Task: estimate the DFT (r2SCAN) result for La2Pt5Bi3 in Ibam.
Answer: magnetic moment per atom 0.00 μB per atom

Q: What does DFT (PBEsol) give for YHf2N3 in P63mc?
A: The rigidity modulus is 167 GPa and the Young modulus is 408 GPa.

Task: estimate the HSE06+D3 result for YBiO4 in P4212, no. 90.
Answer: theoretical direct band gap 2.69 eV, theoretical E_g (with SOC) 2.65 eV, crystal density 7.95 g/cm3 and energy above the convex hull of competing phases -4 meV per atom

Task: estimate the hybrid DFT (HSE06) result for CaSnF6 in P42/mcm.
Answer: theoretical direct band gap 7.51 eV